Calculated properties

Formula, Space group, System, Method, Shear modulus G [GPa], Young's modulus [GPa]
HfOs, Pm-3m, -, DFT-PBE, 118.2, 301
Ni2Au7P, P63/mmc, -, DFT-r2SCAN, 15, 43
SrLaZnInSe5, Cmc21, -, r2SCAN+rVV10, 27, 71
UCo2Si2, I4/mmm, no spin, DFT-r2SCAN, 111, 279
RbU2O6, Pmc21, -, DFT-r2SCAN, 36.4, 90.4
Yb2AlSi2, P4/mbm, -, DFT-r2SCAN, 64, 150
Lu2CuPS2, C2, -, DFT-r2SCAN, 50, 124
DyMoB3, P21/m, -, DFT-PBE, 154, 367